Simulation summary

Crystal, Symmetry, Method, Result
TlHSe, P-1, r²SCAN+D3(BJ), density ρ 6.110 g/cm^3; average nearest-neighbor distance ⟨dNN⟩ 2.061 angstrom; a-axis length 4.143 angstrom; unit-cell edge length b 4.144 angstrom; unit-cell parameter c 10.39 angstrom; mean distance between the thallium site and the 4 closest atoms 2.750 angstrom
As4CdGe2Mg, I-4, PET-OMat-S (machine-learned potential), formation energy per atom -0.17 eV/atom